Simulation summary

Formula & Symmetry & Case & Theory & Remark & Result & measured \\
\hline
NaZrS2 & R-3m & (11-20) surface, 5.4 Å film & TM & - & calculated bandgap 0.00 eV & - \\
C$_2$Ge$_2$Sc$_3$Zr & P3m1 & Mg$_\text{Sc}$ center (site 1 of 3), 1 in 12 & r2SCAN+SOC & doubtful: it includes the strain energy of another functional's geometry & ΔE$_{sub}$ 2.11 eV & - \\
Ti2BN & Cmcm & (001) surface, 6.0 Å film & HISS & - & WF 3.48 eV & - \\
Al$_2$C$_5$Si$_2$Zr$_2$ & R$\bar{3}$m & neutral Si$_\text{Zr}$ center, 33-atom cell, from the pure elements & optB88-vdW & doubtful: it includes the strain energy of another functional's geometry & formation energy E$_f$ 3.82 eV & - \\
Al$_6$Co$_5$ & Immm & - & MACE-MPA-0 (machine-learned potential) & - & isotropic shear modulus μ (Hill approximation) 99.57 GPa; VRH Young's modulus 249.0 GPa; maximum phonon frequency at Γ (simulation cell) 360.3 cm⁻¹; VRH Poisson's ratio 0.250; v$_L$ (polycrystal) 7.334 km/s; polycrystalline transverse sound velocity 4.233 km/s & - \\
CHf$_6$N$_6$Zr & R3m & neutral V$_\text{Hf}$ center (site 3 of 6), 42-atom cell & HSE & - & N(E) within ~0.4 eV of E$_F$ 0.199 states/eV per atom & - \\
Ag$_2$BaInSe$_4$ & I$\bar{4}$2m & neutral V$_\text{In}$ center, 32-atom cell & optB88-vdW & - & N(E) within ~0.4 eV of E$_F$ 0.418 states/eV per atom & - \\
Co2Ni3Cu2 & I4mm & (100) surface, 3.7 Å film & r²SCAN & - & surface energy σ 2.32 J m-2 & - \\
Hf4ZrSTe9 & - & neutral Te vacancy (site 4 of 9) in a sheet, 30-atom cell, from the pure elements & r²SCAN & - & formation energy E$_f$ 2.69 eV & - \\
GaSc$_3$Zn$_2$ (110) surface & P4/mmm & 9.3 Å film & HSE & - & N(E) within ~0.2 eV of E$_F$ 0.797 states/eV per atom & - \\
F$_6$GaTl & R$\bar{3}$ & - & HSE & - & calculated maximum gap around the Fermi energy 4.967 eV; calculated HOMO-LUMO energy gap ΔE$_{HL}$ 4.967 eV & - \\
Ag$_4$Mg$_2$Sr & - & (100) film, about 11 Å thick (on the ordered crystal's own axes), with Zn for the outermost Ag & vdW-DF2 & - & WF 4.21 eV & - \\
CdCl$_6$Sn (10$\bar{1}$0) surface & R$\bar{3}$ & 9.0 Å film & GGA-PBEsol & - & surface energy σ 0.15 J m-2 & - \\
AlAsGaN (100) surface & Pmn2$_1$ & 13.9 Å film & HSE & - & ionisation energy 5.18 eV & - \\
CN$_2$Ta$_3$ & P$\bar{6}$m2 & Si$_\text{C}$ center, 1 in 8 & GGA-PBEsol & - & N(E) within ~0.4 eV of E$_F$ 0.427 states/eV per atom & - \\
Al$_2$CaZn$_2$ (100) surface & I4/mmm & 4.1 Å film & r²SCAN & - & surface energy σ 1.14 J m-2 & - \\
ordered Ge$_{0.6}$Si$_{0.4}$ & C2/c & - & HSE & - & calculated maximum gap around the Fermi energy 0.987 eV; calculated HOMO-LUMO energy gap ΔE$_{HL}$ 0.987 eV & Ge0.6Si0.4 (alloy, amorphous): optical gap = 1.41 eV (film, hydrogenated alloy) \\
Rh2PdZn3 & P4/mmm & - & PET-MAD-S 1.6 (machine-learned potential) & without LO-TO splitting & highest phonon wavenumber at q = 0 (without LO–TO splitting) 222 cm⁻¹ & - \\
Lu$_2$O$_7$Zr$_2$ & C2/m & - & EV93 & - & effective mass of electrons 0.66 m0 & - \\
Cd$_2$Hg$_4$Se$_3$Te$_3$ & Cm & neutral V$_\text{Te}$ center (next to 1 Cd and 3 Hg), 36-atom cell, from the pure elements & r²SCAN & - & formation energy E$_f$ 1.49 eV & - \\
scheelite-type O$_4$VY & I4$_1$/a & Cd$_\text{Y}$ center, 1 in 4 & GGA-PBEsol & - & total magnetic moment per cell 0.998 μ_B; largest local magnetic moment (spin contribution) 0.088 μ_B & - \\
V2CuAu3 & Pm & - & r²SCAN & - & net spin moment 0.65 μB/atom & - \\
MgV2Cl6 & C2/m & - & r2SCAN+D3(BJ) & not the ground state; doubtful & hole effective mass m$_h$* harmonically averaged over directions 5.510 m0 & - \\
CoF$_6$Os & R$\bar{3}$ & - & GGA-PBEsol & without LO-TO splitting & highest phonon wavenumber at q = 0 (without LO–TO splitting) 577 cm⁻¹ & - \\
Ge$_5$Si$_8$Sn & Imm2 & C$_\text{Ge}$ center (site 3 of 5), 1 in 10 & GFN1-xTB (tight binding) & - & calculated HOMO-LUMO energy gap ΔE$_{HL}$ 0.000 eV & - \\
CoHf$_4$Zn & P4/mmm & - & HSE & - & N(E) within ~0.4 eV of E$_F$ 0.485 states/eV per atom; spin polarisation near the Fermi level -10.42 %; largest local magnetic moment (spin contribution) 1.721 μ_B & - \\
Cd4Zn3S6Se & R3m & neutral S vacancy (site 6 of 6), 42-atom cell & PBEsol+D3 & - & calculated maximum gap around the Fermi energy 0.972 eV; calculated HOMO-LUMO energy gap ΔE$_{HL}$ 0.972 eV & - \\
A15 Mo3Ge & Pm-3n & - & WC & - & N(E) within ~0.4 eV of E$_F$ 0.510 states/eV per atom & - \\
Pd & - & Ca$_\text{Pd}$ center, 1 in 27 & r2SCAN+SOC & - & N(E) within ~0.4 eV of E$_F$ 1.535 states/eV per atom & - \\
HfSn3S5Se3 & Cm & Br substituting for Se (site 2 of 3), 1 in 6 & LDA & doubtful: it includes the strain energy of another functional's geometry & ΔE$_{sub}$ -0.93 eV & - \\
CuHfInO$_4$ & Pmc2$_1$ & Ti$_\text{Hf}$ center, 1 in 4 & r²SCAN & doubtful & N(E) within ~0.4 eV of E$_F$ 0.155 states/eV per atom; total magnetic moment per cell 0.402 μ_B & - \\
O$_2$Se & P2$_1$2$_1$2$_1$ & P$_\text{O}$ center (1-fold site), 1 in 16 & HSE06+D3 & - & lattice constant a 4.317 Å; cell length b 5.315 Å; unit-cell parameter c 8.441 Å; average distance from the dopant atom to the nearest neighboring atom 2.287 Å; per-atom volume change ΔV/V$_0$ 6.516 % & - \\